Computed values

compound, case, functional, remark, result
CH3-terminated amorphous SiO2 (4.1 Si-CH3 nm⁻²), "surface Si atom (bonded to 3 O and C; 2.7 Å below the adsorbate-free surface's top heavy atom) beside reacted XeF2 (split into Xe (with no bond to the surface), CH3F (with CH3 from the slab, with no bond to the surface) and F (on Si)), coverage 0.69 × 10¹⁴ cm⁻²", r2SCAN ΔSCF on r2SCAN+rVV10 geometries, "its lab check passed, but had no case like this; one small patch, and a learned potential made the glass; other products may be lower", binding energy E_b of the silicon 2p3/2 level with respect to the vacuum level of the surface without adsorbates (calibrated to one measured line) 107.59 eV; ΔBE(Si 2p3/2) vs. the substrate peak -0.50 eV; Si 2p3/2 BE shift from the substrate line (initial-state part only) -0.41 eV; Si 2p3/2 core-level shift from the substrate line (final-state part only) -0.09 eV
"OH/H-terminated Si(100)-(2×1) (one of each per dimer, all OH on the same side of the dimer row)", "surface Si atom (bonded to O and Si, and to 2 F and N of the adsorbate; 0.4 Å below the adsorbate-free surface's top heavy atom) beside reacted NF3 (split into N (on Si) and 3 × F (on Si)), coverage 0.85 × 10¹⁴ cm⁻²", HSE06 ΔSCF on r2SCAN+rVV10 geometries, other products may be lower, binding energy E_b of the silicon 2p3/2 level with respect to the vacuum level of the surface without adsorbates (calibrated to one measured line) 106.35 eV; ΔBE(Si 2p3/2) vs. the substrate peak 2.67 eV